Computed values

With DFT-LDA, we obtain for a (100) slab of K$_3$InBr$_4$ in I4/mmm (9.8 Å film) (remark: doubtful: it includes the strain energy of another functional's geometry) a surface energy of 0.2 J/m2.
With BEEF-vdW, we obtain for a (110) slab of anti-rutile Ti$_2$N (6.9 Å film) (remark: doubtful: it includes the strain energy of another functional's geometry) a surface energy of 2.5 J/m2.
With SevenNet-0 (machine-learned potential), we obtain for a (10$\bar{1}$0) slab of NbNi$_2$ in P6$_3$/mmc (8.2 Å film) a surface energy of 1.8 J/m2.
Calculations on a (11$\bar{2}$0) slab of Sc$_2$PBi in P6$_3$/mmc (9.4 Å film) with PET-OMat-S (machine-learned potential) yield a surface energy of 1.0 J/m2.
With r2SCAN+SOC, we obtain for a (001) slab of Pt$_5$P$_2$ in C2/c (11.0 Å film) (remark: doubtful: it includes the strain energy of another functional's geometry) a surface energy of 1.6 J/m2.
With PBEsol+SOC, we obtain for a (100) slab of TbCuSb$_2$ in P4/nmm (8.6 Å film) a surface energy of 1.0 J/m2.
Calculations on a (010) slab of Cd$_3$S$_2$Te in Fdd2 (6.4 Å film) with Stillinger-Weber (force field) yield a surface energy of 0.7 J/m2.
Calculations on the (100) surface of LaIrAl3 in I4mm (4.3 Å film) with r2SCAN+D3(BJ) yield a surface energy of 1.6 J/m2.
With r2SCAN meta-GGA, we obtain for the (11-20) surface of Ca2SnTe3 in P-3m1 (11.1 Å film) a surface energy of 0.6 J/m2.
Calculations on the CaTaNO2 (1 0 0) surface in I4/mcm, #140 (film 8.1 angstroms in thickness) with r2SCAN+D3(BJ) yield a surface energy of 1.6 J/m2.
With DFT (PBEsol), we obtain for a (100) slab of Sc$_3$Zn$_7$Ga$_2$ in C2/m (4.2 Å film) a surface energy of 1.2 J/m2.
Calculations on a (110) slab of Au$_5$Zn$_4$Al in P4/mmm (8.9 Å film) with PET-MAD-S 1.6 (machine-learned potential) yield a surface energy of 0.8 J/m2.